Q: What does HSE06 hybrid DFT give for a neutral Si vacancy (site 5 of 5) in GeSi3 [P-4m2] (48-atom cell, Si-rich) (remark: doubtful: it includes the strain energy of another functional's geometry)?
A: The ΔE_f is 3.09 eV.

Q: What does DFT (PBEsol) give for the (111) surface of Pd6Ag2B [Fm-3m] (4.6 Å film)?
A: The surface energy γ is 1.46 J/m².

Q: What does r2SCAN meta-GGA give for a neutral potassium-site vacancy in KPbIrH₆ [#156] (relative to the pure elements, supercell of 72 atoms)?
A: The ΔE_f is 3.09 eV.

Q: What does DFT (PBEsol) give for ZrGa₂Al [#119]?
A: The compression modulus is 111 GPa.